Task: estimate the DFT (r2SCAN) result for an O atom (bonded to 1 In, 1 Ga and 1 Zn; 3.83 Å from the defect) at interstitial H (charge -1; as a hydroxyl; nearest metals Ga at 2.3 Å, Ga at 2.4 Å, Ga at 3.0 Å, Ga at 3.0 Å and Ga at 3.1 Å) in a-InGaZnO4 at a low density of 5.53 g/cm³ (remark: not checked against measurements; a learned potential made the glass; metals trap two of the electrons, and in HSE06 such forms are almost never as stable as charge +1; includes a lasting rearrangement of the glass; without the cell's charged background, about 0.2 eV higher per unit of positive charge; with the core hole its sign may differ).
Answer: initial-state O 1s binding-energy shift (relative to its element's mean in the defect-free film) 0.13 eV and initial-state O 1s binding-energy shift (relative to the same atom without the defect) 0.36 eV